{"formula": "NaO2Cl", "sg": "C2/c", "case": "(100) slab, 11.6 Å film", "xc": "HSE12", "calculated electronic band gap [eV]": 5.20}
{"formula": "Zn2Co2Cr", "sg": "I4/mmm", "case": "neutral Cr on the Zn site (Cr_Zn), 25-atom cell", "xc": "vdW-DF-cx", "electronic density of states near the Fermi level (within about 0.4 eV) [states/eV per atom]": 0.864, "spin polarisation in the vicinity of the Fermi level [%]": 6.19, "total magnetization of the cell [μB]": 2.973, "largest local magnetic moment (spin contribution) [μB]": 2.626}
{"formula": "PdCo4", "sg": "R-3m", "xc": "PBEsol", "net spin moment [Bohr magnetons per atom]": 1.39}
{"formula": "Sn7Ti10", "sg": "P-31m", "case": "substitutional Hf on the Ti site (Hf_Ti) (14-fold site), 1 in 20", "xc": "r2SCAN+SOC", "energy of substitution [eV]": 0.09}